Calculated properties

r2SCAN gives In4Al3P6Bi [Cm, monoclinic] (remark: doubtful) an average high-frequency dielectric constant of 9.726 and a n_avg (long-wavelength limit, mean over directions) of 3.119. r2SCAN+D3(BJ) gives TiGeO4 [I-4m2, tetragonal] ((110) in-plane biaxial strain of -3.6%, no out-of-plane cell relaxation) an average high-frequency dielectric constant of 4.755 and a n_avg (long-wavelength limit, mean over directions) of 2.181. r2SCAN gives SrSnS3 [Pnma] (remark: doubtful) an average high-frequency dielectric constant of 8.389 and a n_avg (long-wavelength limit, mean over directions) of 2.897. r2SCAN gives GeZr2C3 [P3m1, trigonal] (remark: doubtful) an average high-frequency dielectric constant of 13.69 and a n_avg (long-wavelength limit, mean over directions) of 3.700. HLE16 gives Cs2ZnCl4 (cesium tetrachlorozincate) [I4/mmm, tetragonal] an average high-frequency dielectric constant of 2.391, a n_avg (long-wavelength limit, mean over directions) of 1.546 and an extraordinary minus ordinary refractive index of -0.025. As measured, Cs2ZnCl4 (Pnma) has a refractive index of 1.59 (at 589 nm, middle principal value). PBEsol predicts that Mg2CdZnSe4 [I-42m, tetragonal] has an average high-frequency dielectric constant of 5.984, a n_avg (long-wavelength limit, mean over directions) of 2.446 and an extraordinary minus ordinary refractive index of -0.041. r2SCAN gives Li2CaMgBrCl5 [P1, triclinic] an average high-frequency dielectric constant of 2.854 and a n_avg (long-wavelength limit, mean over directions) of 1.689. r2SCAN gives Li2PbGeS3Se [Cm] (+1% biaxial strain in the (010) plane) an average high-frequency dielectric constant of 6.829 and a n_avg (long-wavelength limit, mean over directions) of 2.613. EV93 gives In6WO12 [R-3] an average high-frequency dielectric constant of 4.862, a n_avg (long-wavelength limit, mean over directions) of 2.205 and an extraordinary minus ordinary refractive index of -0.066. PBEsol gives SrMg5As4 [P-3m1, trigonal] (remark: doubtful) an average high-frequency dielectric constant of 9.951, an average lattice thermal conductivity at room temperature of 2.404 W/m-K, a κL perpendicular to c at room temperature of 2.342 W/m-K, a κL,c(300 K) of 2.528 W/m-K, an average lattice thermal conductivity of the isotopically pure crystal at room temperature of 2.420 W/m-K and a n_avg (long-wavelength limit, mean over directions) of 3.155. PBEsol predicts that KBaBi [F-43m, cubic] (remark: doubtful) has an average high-frequency dielectric constant of 6.872, an average lattice thermal conductivity at room temperature of 2.499 W/m-K, an average lattice thermal conductivity of the isotopically pure crystal at room temperature of 2.503 W/m-K and a n_avg (long-wavelength limit, mean over directions) of 2.621. PBEsol gives Li2MgHfSe4 [P2/m, monoclinic] (remark: doubtful) an average high-frequency dielectric constant of 8.602 and a n_avg (long-wavelength limit, mean over directions) of 2.933. r2SCAN+D3(BJ) predicts that SiO2 (silica) [Cc, monoclinic] has an average high-frequency dielectric constant of 2.145 and a n_avg (long-wavelength limit, mean over directions) of 1.464. Measurements on it find a refractive index of 1.47 (tridymite, at 589 nm, average over directions). Measurements on SiO2 (amorphous) find an electronic permittivity of 2.13. PBEsol gives CsK4CuO2S [P4/mmm, tetragonal] (remark: doubtful) an average high-frequency dielectric constant of 3.369 and a n_avg (long-wavelength limit, mean over directions) of 1.836. r2SCAN+D4 gives BaGa2O4 (barium gallate) [P21, monoclinic] (using the SrGa2O4 cell parameters) an average high-frequency dielectric constant of 3.312 and a n_avg (long-wavelength limit, mean over directions) of 1.820. PBEsol gives La2AgAuO6 [Pm, monoclinic] (remark: doubtful) an average high-frequency dielectric constant of 6.346 and a n_avg (long-wavelength limit, mean over directions) of 2.519. r2SCAN predicts that YAuS2 [C2/m, monoclinic] has an average high-frequency dielectric constant of 5.592 and a n_avg (long-wavelength limit, mean over directions) of 2.365. r2SCAN gives Fr2Rb6Te3Se [Fmm2] an average high-frequency dielectric constant of 3.294 and a n_avg (long-wavelength limit, mean over directions) of 1.815. r2SCAN gives ordered SrS0.8Te0.2 [I4/m, tetragonal] an average high-frequency dielectric constant of 4.513, a n_avg (long-wavelength limit, mean over directions) of 2.124 and an extraordinary minus ordinary refractive index of 0.001. PBEsol predicts that CsTlIn2I4 [P2/m] (+1% uniaxial strain along [010], other dimensions held) has an average high-frequency dielectric constant of 5.536 and a n_avg (long-wavelength limit, mean over directions) of 2.353. PBEsol gives La2ScAlO6 [R-3] an average high-frequency dielectric constant of 4.994, a n_avg (long-wavelength limit, mean over directions) of 2.235 and an extraordinary minus ordinary refractive index of -0.070. GAM gives Ca3PF3 [P21/m, monoclinic] (remark: doubtful) an average high-frequency dielectric constant of 3.890 and a n_avg (long-wavelength limit, mean over directions) of 1.972. r2SCAN gives CsRbHBr [R3m] an average high-frequency dielectric constant of 2.578, a n_avg (long-wavelength limit, mean over directions) of 1.606 and an extraordinary minus ordinary refractive index of 0.009. r2SCAN+D3(BJ)-ATM gives Ba3SrGe2S8 [Pm, monoclinic] an average high-frequency dielectric constant of 4.556 and a n_avg (long-wavelength limit, mean over directions) of 2.135.